DFT results

In vacancy near the pseudomorphic In0.5Ga0.5As/InP(001) interface, in In0.5Ga0.5As, 8.1 Å from interface 1, bonded to 4 As atoms | HSE06 (remark: one site in one model; shallow levels aren't counted; the defect moves or rebonds away from this site) | stable charge state at the VBM of In0.5Ga0.5As 3 e | lowest-energy charge state with the Fermi level at the In0.5Ga0.5As CBM -2 e
V_Ga near the interface of an Al2O3 layer on the As-terminated In0.5Ga0.5As(001) surface, in In0.5Ga0.5As, 5.4 Å off interface 2, lower face (001) of In0.5Ga0.5As terminated by As against Al2O3, bonded to 4 As | HISS (remark: one site in one model; shallow levels aren't counted; the defect moves or rebonds away from this site; includes a wider rearrangement of the stack) | stable charge state at the VBM of In0.5Ga0.5As 1 e | lowest-energy charge state with the Fermi level at the In0.5Ga0.5As CBM -1 e